Compound, System, Theory, Remark, Result
gaseous AlMe2(OSiMe3), name: dimethyl(trimethylsiloxo)aluminium, G0W0@ωB97X-D3(BJ)//ωB97X-D3(BJ), -, "binding energy of occupied level 1 (counted from the highest, with levels of like energy grouped) 10.0 eV"
CuCl(110), "ligand transfer Cl* + Htfac → tfac* + HCl (tfac = trifluoroacetylacetonate), which hands tfac to a top Cu atom (originally bonded to 3 Cl), 1.60 nm² cell", RPBE//r2SCAN+rVV10, "r2SCAN+rVV10 missed its lab check on barriers; includes a rearrangement after desorption; no saddle was found; the whole slab distorted, so it may not be the real surface", "overall barrier (largest rise from any state to a later one, desorption included) 1.97 eV"